Calculated properties

Task: estimate the r2SCAN result for the 151Eu Mössbauer spectrum of trigonal EuAlTeO<sub>6</sub> in P312, trigonal.
Answer: Eu Mössbauer shift δ (w.r.t. EuF<sub>3</sub>) 1.5 mm/s

Task: estimate the r2SCAN result for orthorhombic Ni<sub>2</sub>Cu in Immm, orthorhombic.
Answer: mean Ni Bader volume 10.8 Å³ and mean Cu Bader volume 10.7 Å³

Task: estimate the r2SCAN result for La3Ni8Ga in R3m.
Answer: ħω_p (intraband, unscreened) 2.40 eV, minimum principal-axis bare plasma energy ħω_p,min 1.75 eV, lowest volume plasmon energy E<sub>p</sub> 12.91 eV, solar energy absorption of an opaque layer 42 %, T<sub>lum</sub> (film thickness 10 nm) 19 % and bandwidth of hyperbolic dispersion 0.00 eV

Task: estimate the r2SCAN result for tetragonal MgPt<sub>2</sub>Cu in I4/mmm, tetragonal.
Answer: reflectivity for light of wavelength 450 nm 54 %, reflectivity for light of wavelength 550 nm 53 %, reflectivity for light of wavelength 633 nm 62 % and reflectivity for light of wavelength 650 nm 63 %

Q: What does r2SCAN+rVV10 give for trigonal Sc<sub>3</sub>SBr<sub>7</sub> in P3m1, trigonal?
A: The splitting of the top two valence bands is 0.00 eV.

Q: What does r2SCAN give for orthorhombic Ni<sub>3</sub>Pt in Pnma, orthorhombic?
A: The ρλ product along the least favorable axis is 12.2 ×10⁻¹⁶ Ω m² and the spin polarization of the current is 41 %.

Q: What does HSE06 give for monoclinic YbP<sub>5</sub> in P2<sub>1</sub>, monoclinic?
A: The size of the largest magnetic moment inside any ytterbium atomic sphere is 0.88 Bohr magnetons.

Task: estimate the r2SCAN+rVV10 result for Ca4YSe5 in I4/m.
Answer: cell volume per atom 25 Å³/atom